Simulation summary

compound & space group & system & method & remark & result \\
\hline
SrLiIn2Sn & I4mm & - & GGA-PBEsol & - & ΔE_f -0.4 eV per atom \\
IrCo4 & I4/m & - & WC & - & DOS near E_F (about ±0.4 eV) 1.573 states/eV per atom; DOS spin polarization near E_F -9.80 %; maximum local spin moment 1.185 μB \\
MnRhCoAl & F-43m & - & SevenNet-l3i5 (machine-learned potential) & - & polycrystalline Poisson's ratio ν (Hill average) 0.379; polycrystalline longitudinal sound velocity 5.405 km/s; speed of sound (shear waves, polycrystal) 2.389 km/s; Debye temperature (elastic) 342.1 K \\
ScHfRuCo & P4mm & - & r²SCAN & - & DOS near E_F (about ±0.4 eV) 0.356 states/eV per atom; DOS spin polarization near E_F 26.19 %; maximum local spin moment 1.173 μB \\
VCoSi2 & P4/nmm & - & r²SCAN & - & calculated band gap 0.0 eV \\
Au2In2Bi & P3m1 & - & r²SCAN & - & V/N 25 Å³ per atom \\
Ta2NbMo3 & R-3m & - & HSE & - & ΔE_f 0.0 eV per atom \\
Ga2AlInO4 & R-3m & 1 + 1 superlattice & GGA-PBEsol & - & V/N 12 Å³ per atom \\
AgHgAl2O4 & P-6m2 & - & WC & doubtful: it includes the strain energy of another functional's geometry & ΔE_f -2.0 eV per atom \\
Sc4BC & Imma & 1 + 1 superlattice & GGA-PBEsol & - & DOS near E_F (about ±0.4 eV) 0.992 states/eV per atom \\
TaTiNbMo3 & P2/m & 1:1 superlattice & GGA-PBEsol & - & DOS near E_F (about ±0.4 eV) 0.952 states/eV per atom \\
TaNbNi3 & P4mm & 1 + 1 superlattice & revTPSS & - & DOS near E_F (about ±0.4 eV) 0.599 states/eV per atom \\
HfTiI5Br & Cm & 1 + 1 superlattice & rev-vdW-DF2 & - & crystallographic density D_x 5.549 g/cm³; nearest-neighbor distance averaged over all atoms 2.751 Å; lattice parameter a 7.063 Å; b lattice parameter 12.48 Å; lattice parameter c 6.388 Å; β (conventional cell) 90.46 ° \\
ordered ZrTaSe0.5S0.5Te3 & P3m1 & 1:1 superlattice & r²SCAN & - & calculated band gap 0.0 eV \\
BaGa3Al & I4mm & - & GGA-PBEsol & - & calculated band gap 0.0 eV \\
TaNbB3 & C2/m & 2:2 superlattice & PET-OMat-S (machine-learned potential) & - & G_H 203.5 GPa; VRH Young's modulus 490.0 GPa; polycrystalline Poisson's ratio ν (Hill average) 0.204; polycrystalline longitudinal sound velocity 7.386 km/s; speed of sound (shear waves, polycrystal) 4.504 km/s; Debye temperature (elastic) 684.3 K \\
Nb2WAl & P4/mmm & - & MS2 & doubtful: it includes the strain energy of another functional's geometry & ΔE_f -0.1 eV per atom \\
Hf2Zr2MnFe3 & P4/mmm & 4:4 superlattice & r²SCAN & - & DOS near E_F (about ±0.4 eV) 1.007 states/eV per atom; DOS spin polarization near E_F -42.77 %; maximum local spin moment 2.885 μB \\
ordered TiTaGe0.5Si0.5 & P4mm & - & HSE & - & DOS near E_F (about ±0.4 eV) 0.435 states/eV per atom \\
TaFe4Zn & F-43m & - & LDA & - & V/N 12 Å³ per atom \\
Zr2Ta2FeCo & P4212 & 1:1 superlattice & LDA & - & DOS near E_F (about ±0.4 eV) 1.178 states/eV per atom \\
AlGaTeSSe & Pc & 2:2 superlattice & r²SCAN & - & V/N 29 Å³ per atom \\
YScN2 & P4/nmm & 2:2 superlattice & GGA-PBEsol & - & ΔE_f -1.9 eV per atom \\
Hf3Pt2Ni & P21/m & - & r2SCAN+rVV10 & - & DOS near E_F (about ±0.4 eV) 0.630 states/eV per atom \\